Cl at the bcc Mo Σ19(116)[1-10] STGB, interstitially segregated, 1.63 solute atoms per square nanometre | LAK + Landauer transport (remark: the same calculation in r2SCAN missed its lab check on pure metals' clean boundaries; may not be converged) | RA_doped − RA_clean: 0.086 fΩ m² | resistance-area product: 0.983 fΩ m² | mean electron reflection probability: 53.9 % | Landauer conductance per unit area: 0.5485 ×10¹⁵ S/m²